Computed values

Task: estimate the HSE06 on r2SCAN geometries result for cleavage through a sheet of B on Al sites in the (10-10) plane of AlN (P63mc) (wurtzite structure, 1.62 B per nm² or 1 per 4 primitive cells of the plane, neutral cell, cut between atomic planes 1.79 Å apart, with Al and N outermost on both sides) (remark: not checked against measurements; may depend on the slab's thickness).
Answer: change in relaxed work of separation per B atom (bulk-to-surface segregation energy, negative if embrittling) -2.33 eV, relative change in relaxed work of separation with respect to the pure crystal -12.9 % and relaxed W_sep (total for the two surfaces) 4.07 J m⁻²